DFT results

r2SCAN+U run on MgMnGeO4 (Imma) finished: energy above hull = 95 meV/atom, density = 4.67 g/cm³